DFT results

Task: estimate the r2SCAN result for FePdNi3 (P-1).
Answer: unit-cell parameter a 4.412 Å, cell length b 5.175 Å, cell length c 5.645 Å, crystal density 9.526 g/cm^3, mean nearest-neighbour distance 2.466 Å and Ni–neighbour distance averaged over the 12 closest atoms 2.551 Å